Simulation summary

r²SCAN+rVV10 gives a freestanding ZrO₂ membrane with (111) faces and 6 cation layers, derived from the polar oIII polymorph (Pca2_1) (polar c axis, 1×2 supercell, 2 OH⁻ adsorbed on the positive surface and as many H⁺ on the negative surface per 92 Å² cell) (remark: not checked against measurements; sensitive to the arrangement of H; the k-mesh can miss a band edge) an electron affinity χ of the positively poled surface, referenced to the bulk conduction band minimum of 2.32 eV and a depth of the bulk conduction band minimum below the vacuum level of the negative polar face of 2.06 eV. r²SCAN+rVV10 gives a freestanding HfO₂ membrane with (001) faces and 6 cation layers, derived from the polar oIII polymorph (Pca2_1) (polar c axis, 1 O replaced by N on the positive surface and as many H⁺ adsorbed on the negative surface per 26 Å² cell) (remark: not checked against measurements; sensitive to the arrangement of H; the k-mesh can miss a band edge) an electron affinity χ of the positively poled surface, referenced to the bulk conduction band minimum of 2.43 eV and a depth of the bulk conduction band minimum below the vacuum level of the negative polar face of 1.86 eV. one-shot HSE06 on r²SCAN+rVV10 orbitals and geometries predicts that a slab model of the monoclinic Hf₀.₅Zr₀.₅O₂ (111) surface (P21/c, free-standing, 5 cation layers) (alternating Hf/Zr layers, coverage of 6 H₂O per 49 Å² surface cell on each side) (remark: not checked against measurements; some molecules are loosely bound and turn easily; sensitive to the arrangement of H; the k-mesh can miss a band edge) has an electron affinity from the bulk band edge for the surface with the higher vacuum level of 1.42 eV and a bulk-referenced electron affinity (lower-vacuum-level side) of 1.38 eV.